First-principles data

Within r²SCAN+D3(BJ), NbW3Se7S in Pm (remark: doubtful: the cell and its end members may not have kept one structure) is found to have a mixing enthalpy with respect to Pm NbW3Se8 and Pm NbW3S8 of 10.88 meV per atom.